First-principles data

We ran rev-vdW-DF2 on the reaction cyclo[C(CHCH2)CHCHCHCHCH]* → cyclo[C(CHCH)CHCHCHCHCH]* + H* on Ru(10-11) (remark: not checked against measurements) and found that its reaction energy E_rxn, non-interacting separate adsorbates is -0.22 eV.